Calculations on the aqueous equilibrium [WO2(HPO4)(OH)2(H2O)]²⁻ + H3PO4 ⇌ [WO2(HPO4)(H2PO4)(OH)(H2O)]²⁻ + H2O (ligand, in any protonation state: phosphate) with PBE0-D3(BJ)/SMD//B3LYP-D4 with 12 explicit outer waters (remark: not checked against measurements, and ωB97M-V/SMD's mean absolute error on binding constants is 1.8 log units) yield a decimal logarithm of the equilibrium constant K at 25 °C of 2.8.

Calculations on the formation of [MoO2(C6H6O7)(OH)]⁻ and H2O from [MoO3(OH)]⁻ and C6H8O7 in aqueous media (ligand, in any protonation state: citrate) with PBE0-D3(BJ)/SMD//B3LYP-D4 with 12 explicit outer waters (remark: not checked against measurements, and ωB97M-V/SMD's mean absolute error on binding constants is 1.8 log units) yield a decimal logarithm of the equilibrium constant K at 25 °C of 4.5.